Simulation summary

CoPdSn4 in P4/mmm was studied in HSE03 (remark: without LO-TO splitting), where its highest optical phonon frequency at Γ equals 189 cm-1. Within MACE-MPA-0+D3(BJ) (machine-learned potential), SrOCl in C2/m, #12 (lattice fixed to that of CaOCl) (remark: without LO-TO splitting) is found to have a highest optical phonon frequency at Γ of 995 cm-1.